DFT results

crystal, system, method, remark, "log10 θ_mol,eq (fractional, non-reactive) at 250 °C"
Si(100)-(2×1):Cl with one Cl per dimer atom, "MoCl5 adsorbed, in-plane cell area 1.18 nm², pressure of the gas 10 Pa", transition-state theory on rev-vdW-DF2//r²SCAN+rVV10, not checked against measurements, -10.0
pristine Cu(111), "bis(diethylamino)silane adsorbed on a full inhibitor layer of butanethiol (bound by BuSH → C4H9S* + ½ H2; 6.1 per nm²), less one molecule per cell,, in-plane cell area 1.48 nm², pressure of the gas 10 Pa", transition-state theory on optB88-vdW//r²SCAN+rVV10, not checked against measurements; with estimated vibrations, -6.6
bare Mo(110), "triisobutylaluminium adsorbed on a full inhibitor layer of butanethiol (bound by BuSH → C4H9S* + ½ H2; 5.9 per nm²), 1.54 nm² cell, gas at 10 Pa", transition-state theory on r²SCAN+rVV10, not checked against measurements; with estimated vibrations, -9.6
amorphous Ta2O5 with 4.7 OH per 100 Å² of surface, "(1,3-cyclohexadiene)(p-cymene)ruthenium adsorbed, in-plane cell area 1.27 nm², pressure of the gas 10 Pa", transition-state theory on optB88-vdW//r²SCAN+rVV10, not checked against measurements; one patch of a glass that a learned potential made; the slab has a lower form, -0.6
bare W(110), "tetrakis(dimethylamido)hafnium adsorbed on a full inhibitor layer of acetone (bound by acetone → C3H5O* + ½ H2; 4.7 per nm²), 1.48 nm² cell, gas at 10 Pa", transition-state theory on r²SCAN+rVV10, not checked against measurements; with estimated vibrations, -8.3
amorphous SiO2 with 4.1 OH per 100 Å² of surface, "HfCl4 adsorbed on a full inhibitor layer of phenol (bound by phenol + OH* → C6H5O* + H2O; 4.1 per nm²), less one molecule per cell,, in-plane cell area 1.45 nm², pressure of the gas 10 Pa", transition-state theory on r²SCAN+rVV10, not checked against measurements; one patch of a glass that a learned potential made; the slab has a lower form; with estimated vibrations, -7.4
amorphous InGaZnO4 with 6.9 OH per 100 Å² of surface, "bis(ethylcyclopentadienyl)ruthenium adsorbed on a full inhibitor layer of aniline (bound by aniline + OH* → C6H6N* + H2O; 4.3 per nm²), in-plane cell area 1.16 nm², pressure of the gas 10 Pa", transition-state theory on r²SCAN+rVV10, not checked against measurements; one patch of a glass that a learned potential made; the slab has a lower form; with estimated vibrations, -7.8
bare Ru(0001), "dicarbonyl(cyclopentadienyl)cobalt adsorbed on a full inhibitor layer of acetic acid (bound by AcOH → C2H3O2* + ½ H2; 7.6 per nm²), 1.57 nm² cell, gas at 10 Pa", transition-state theory on r²SCAN+rVV10, not checked against measurements; with estimated vibrations, -9.5